First-principles data

When Nb on Hf's site next to Sc on Hf's site in monoclinic HfO2 (P21/c) (in its lowest form at each charge) is calculated with HSE06 hybrid DFT (remark: the supercell may bias an open shell's anisotropy; not checked against measurements), the defect level E(0/-1) − Ev, hydrostatic strain with ΔV/V₀ = -1.5% is 4.061 eV, the defect level E(0/-1) − Ev, hydrostatic strain with ΔV/V₀ = +1.5% is 3.957 eV, the CTL (0/-1) referenced to the valence band edge, -2% in-plane biaxial strain on (001) is 4.178 eV, the CTL (0/-1) referenced to the valence band edge, +2% in-plane biaxial strain on (001) is 3.884 eV, the Fermi level above EV at which the stable charge state changes between 0 and -1, at -1% strain under uniaxial stress along [100] is 4.050 eV and the Fermi level above EV at which the stable charge state changes between 0 and -1, at +1% strain under uniaxial stress along [100] is 3.947 eV.
We ran r2SCAN meta-GGA on Ga(Ge)-V(O) in rutile germanium oxide (most stable geometry for each charge state) (remark: not checked against measurements) and found that its relaxation volume of the defect with charge -1, electron chemical potential at the VBM is 4.1 Å^3, its relaxation volume (charge state -1, electron reservoir at the CBM) is -4.2 Å^3, its change in formation energy per unit tensile biaxial strain in the (001) plane for charge state -1 with the Fermi level at the valence band maximum is -143 meV/% and its strain sensitivity of the charged-state formation energy at the VBM, q = -1, uniaxial tensile stress along [100], signed per unit tensile strain is -38 meV/%.
When a free-standing (-111) film of 6 cation layers cut from monoclinic (P21/c) Hf0.5Zr0.5O2 (Hf and Zr in alternate planes, with 2 H2O taken up on each face, doped with 1 Ge for Hf per 44 Å² cell, dopants in the middle layers) is calculated with r2SCAN on r2SCAN+rVV10 geometries (remark: not checked against measurements), the energy of solution of germanium from rutile GeO2, forming monoclinic HfO2 is 1.124 eV per Ge.
When the AbC BcA-stacked HfSSe/SnS2 heterobilayer with HfSSe on top, ordered S-Hf-Se from the bottom (bottom-up stacking notation, uppercase anions, strained into a commensurate 1×1 cell) is calculated with optB86b-vdW (remark: not checked against measurements), the out-of-plane potential difference (top minus bottom, in vacuum) is 74.0 mV, the interlayer shear mode frequency in the rigid-layer approximation is 12.9 cm-1 and the rigid-layer LBM frequency is 30.6 cm-1.
When Si_2O≡Si dangling bond near the Si(001)/Al2O3 interface (0.6 Å into the Si from interface 2, the lower (001) face of Si against Al2O3, total charge 0, reaction: Si-H → bare Si + H on a nearby anion) is calculated with r2SCAN + transition-state theory with a kT/h prefactor (remark: one path at one site in one model; the same calculation in HSE06 missed its lab check), the log10(k_forward [s⁻¹]), ZPE included, at 125 °C is -12.4 and the log10(k_forward [s⁻¹]), ZPE included, at 400 °C is -1.8.
When the reaction Ti(CH3)Cl3* → Ti(CH2)Cl3* + H* on Al-terminated γ-TiAl(110) precovered with 8.8 Cl per nm² (1.37 nm² surface supercell) is calculated with optB88-vdW//rev-vdW-DF2 (remark: the same calculation in rev-vdW-DF2 missed its lab check on clean surfaces' barriers; the layer has a lower arrangement that the search missed; the surface itself rearranges; counts from the reactant's rearranged layer; the search may have missed a lower arrangement of the layer; may include a further rebuilding of the surface; the layer is metastable; it binds differently on the clean surface), the transition-state energy relative to that on the clean surface, both referenced to the gas phase is 1.75 eV.
We ran DD-PBE0 on HSE06 geometries on the Ag(Si) defect in beta-silicon nitride (Q = 0, S = 3/2, point group ~Cs) and found that its total spin-up minus spin-down population of the Ag atoms is 0.72 electrons, its total spin-up minus spin-down population of the N atoms is 2.21 electrons and its total spin-up minus spin-down population of the Si atoms is 0.07 electrons.
When rupture of the In-N linkage in the In(OH)2(H2O)-NHIn(OH)2(H2O) cluster (a model of InN) by H2O2 with its O-O bond intact, in water (3 additional explicit waters, etchant concentration 1 mol/L, via initial coordination of the entering group to the metal) is calculated with ωB97M-V/C-PCM//B3LYP-D4 (remark: this method missed its lab check; the change with temperature is unreliable; the metal has fewer neighbors than in many solids, so may react far more easily than its film; the metal may hold too few waters; ωB97M-V's barriers on metals are below measured ones; forms with a further bridge, which can be much lower, were left out), the per-bond log10 TST rate (rate in s⁻¹) for 1 M etchant at T = 80 °C is 4.0.